{"compound": "Hf2VMn3", "space_group": "P63/mmc", "method": "r2SCAN with spin-orbit coupling in second variation", "orbital magnetic moment of the most magnetic atom (r2SCAN) [μ_B]": -0.009}
{"compound": "Mg3Si9B36C", "space_group": "R3m", "method": "HSE06", "theoretical bandgap energy [eV]": 1.6}
{"compound": "ordered In0.5Ga0.5O", "space_group": "P21/m", "method": "r²SCAN", "atomic volume [Å³/atom]": 14}
{"compound": "C14H6N6Se", "space_group": "P-1", "method": "rev-vdW-DF2", "formation enthalpy [eV atom⁻¹]": 0.2}
{"compound": "Mo2MnAlGe5", "space_group": "C2", "method": "PBEsol", "magnetic moment per atom [μB/atom]": 0.0}
{"compound": "CuRuO2", "space_group": "P21/m", "method": "r2SCAN+U", "formation enthalpy [eV atom⁻¹]": -0.9}
{"compound": "τ-MnAl", "space_group": "P4/mmm", "system": "double counting: fixed, bands: pbesol, kelvin: 600", "method": "PBEsol+DMFT at 600 K with a fixed double counting, paramagnetic", "gap in the paramagnetic DMFT spectral function [eV]": 0.0, "largest long-lived local moment of the paramagnet along a single axis from dynamical mean-field theory [μ_B]": 2.60, "maximum instantaneous local moment along a single axis (DMFT) [μ_B]": 2.99}
{"compound": "CuCoF3", "space_group": "P-1", "method": "r2SCAN+U", "density [g/cc]": 5.11, "energy relative to competing phases [meV/atom]": 37, "total DOS at the Fermi energy [per eV per atom]": 0.03}
{"compound": "Cr2Sn2S5", "space_group": "Cmcm", "method": "r2SCAN+rVV10", "atomic volume [Å³/atom]": 20}
{"compound": "MnCo2Ga4", "space_group": "Cmmm", "method": "r²SCAN", "largest site-resolved magnetic moment [μ_B]": 3.33, "spontaneous magnetization [T]": 0.00, "absolute spin polarisation at the Fermi level [%]": 0.00, "energy of the lowest non-ferromagnetic order relative to the ferromagnetic state [meV per magnetic atom]": -24}
{"compound": "NiScF7", "space_group": "P21", "method": "r²SCAN", "formation enthalpy [eV atom⁻¹]": -2.8}
{"compound": "Zn2SnTe4", "space_group": "Pmn21", "method": "r2SCAN+rVV10", "density [g/cc]": 5.68, "energy relative to competing phases [meV/atom]": 33, "cohesive energy per atom [eV atom⁻¹]": 2.74}
{"compound": "CuV8O20", "space_group": "Amm2", "method": "r²SCAN", "density [g/cc]": 3.62, "cohesive energy per atom [eV atom⁻¹]": 5.77, "total DOS at the Fermi energy [per eV per atom]": 0.169}
{"compound": "NiIn4C2", "space_group": "P-3", "system": "no spin", "method": "r²SCAN", "formation enthalpy [eV atom⁻¹]": 0.0}
{"compound": "BiSiTe3", "space_group": "R-3", "system": "(0001) slab", "method": "r2SCAN+rVV10", "surface energy per unit area [J m-2]": 0.1}
{"compound": "CuPd2F6", "space_group": "P21/c", "method": "r2SCAN+rVV10", "density [g/cc]": 5.63, "energy relative to competing phases [meV/atom]": 31, "cohesive energy per atom [eV atom⁻¹]": 3.58}
{"compound": "LaCu3O6", "space_group": "C2/c", "method": "r²SCAN", "magnetic moment per atom [μB/atom]": 0.0}
{"compound": "Ca2PdWO6", "space_group": "P21/c", "method": "r²SCAN", "density [g/cc]": 6.35, "energy relative to competing phases [meV/atom]": 121, "cohesive energy per atom [eV atom⁻¹]": 5.74}
{"compound": "BaZnFeF7", "space_group": "P21/c", "method": "r2SCAN+U", "spin polarisation of the current along its most favourable direction [%]": 0.00, "maximum altermagnetic spin splitting [eV]": 0.00, "average altermagnetic (AM) splitting of opposite-spin bands [eV]": 0.000, "stabilization energy of the best altermagnetic state over the best non-altermagnetic state [meV per magnetic atom]": -0.6}
{"compound": "Eu3Hf3Sb4", "space_group": "P-6m2", "method": "r²SCAN", "remark": "the magnetic order is undecided", "magnetic moment per atom [μB/atom]": 2.1}
{"compound": "CrTa18Nb4VS16", "space_group": "Pm", "method": "r2SCAN+rVV10", "density [g/cc]": 9.86, "cohesive energy per atom [eV atom⁻¹]": 6.73, "total DOS at the Fermi energy [per eV per atom]": 0.226}
{"compound": "low-cristobalite AlPO4", "space_group": "C2221", "method": "diffusion Monte Carlo on cohesion (with LDA's fixed nodes)", "diffusion Monte Carlo cohesive energy [eV atom⁻¹]": 5.92}
{"compound": "W4MnSi2", "space_group": "P21/m", "method": "r²SCAN", "density [g/cc]": 13.87, "energy relative to competing phases [meV/atom]": 61, "cohesive energy per atom [eV atom⁻¹]": 6.47, "total DOS at the Fermi energy [per eV per atom]": 0.37}
{"compound": "Fe2Si2O7", "space_group": "Aea2", "method": "r2SCAN+U", "bulk modulus B [GPa]": 46}